Calculated properties

According to HSE06-D3(BJ)//r²SCAN+rVV10, a neutral Bi atom on As's site in clean GaAs(001)-c(4×4)β (1.28 nm² cell) (remark: r2SCAN+rVV10 missed its lab check) has a segregation energy from the eighth atomic layer to the top atomic layer (negative if favourable) of -1.41 eV, a segregation energy from the eighth atomic layer to the second atomic layer (a fourfold site next to two anions) (negative if favourable) of -0.56 eV, a segregation energy from the eighth atomic layer to the second atomic layer (a threefold site next to one anion) (negative if favourable) of -0.98 eV, a segregation energy from the eighth atomic layer to the fourth atomic layer (negative if favourable) of -0.27 eV and a segregation energy from the eighth atomic layer to the sixth atomic layer (negative if favourable) of 0.05 eV.